crystal	space group	functional	remark	E$_{mix}$ (ref. Pb$_2$ZrTiO$_6$ and Pb$_2$ZrHfO$_6$, both Pmm2) [meV per atom]
Pb$_4$Zr$_2$HfTiO$_{12}$	Amm2	B3LYP	doubtful: it includes the strain energy of another functional's geometry	7.363